{"compound": "NbIrPb", "space_group": "F4̄3m", "method": "HISS", "longitudinal wave velocity of the polycrystalline aggregate [km/s]": 4.623, "vt (polycrystal) [km/s]": 2.310, "Debye temperature from elastic constants [K]": 283.3}
{"compound": "TaNbCo₃Cu", "space_group": "R3m", "system": "Hf substitutional on Ta (Hf(Ta)), 1 in 4", "method": "DFT-r2SCAN", "DOS near EF (about ±0.4 eV) [states/eV per atom]": 1.219}
{"compound": "Ru₄BeSn₇", "space_group": "Cm", "system": "middle pair", "method": "TM", "DOS near EF (about ±0.4 eV) [states/eV per atom]": 0.594}
{"compound": "Y₄SnSbSe₂", "space_group": "P2/m", "method": "DFT-PBEsol", "bulk modulus [GPa]": 69}
{"compound": "Ta₃TiV₂C₆", "space_group": "P3m1", "system": "B substitutional on C (B(C)) (site 2 of 6), 1 in 24", "method": "PET-OMAD-S (machine-learned potential)", "energy of substitution [eV]": 0.6}
{"compound": "Zn₂SiGeP₃Sb", "space_group": "P1", "method": "DFT-r2SCAN", "volume [A^3/atom]": 21}
{"compound": "GaAl₆P₄As₃", "space_group": "Imm2", "system": "Si substitutional on P (Si(P)) (site 2 of 2), 1 in 8", "method": "r²SCAN-L", "remark": "doubtful: it includes the strain energy of another functional's geometry", "energy of substitution [eV]": 1.8}
{"compound": "Sc2MnRh3", "space_group": "Cmmm", "system": "(010) surface, 19.7 Å film", "method": "DFT-PBEsol", "net magnetic moment μ [μB/atom]": 0.7}
{"compound": "AgHg2InSeS3", "space_group": "Cm", "method": "SCAN0", "calculated VBM–CBM gap [eV]": 1.5}
{"compound": "MoNi2Si3", "space_group": "R3m", "system": "Ga substituting for Si (site 2 of 3), 1 in 12", "method": "DFT-PBEsol", "DOS near EF (about ±0.4 eV) [states/eV per atom]": 0.475}
{"compound": "Co2NiCu2", "space_group": "I4mm", "method": "DFT-PBEsol", "net magnetic moment μ [μB/atom]": 0.8}
{"compound": "Hf₅In₃", "space_group": "P6₃/mcm", "system": "neutral Hf vacancy (V(Hf)) (8-fold site), 32-atom cell, In-rich", "method": "DFT-HSE06", "remark": "doubtful: it includes the strain energy of another functional's geometry", "formation energy [eV]": 1.7}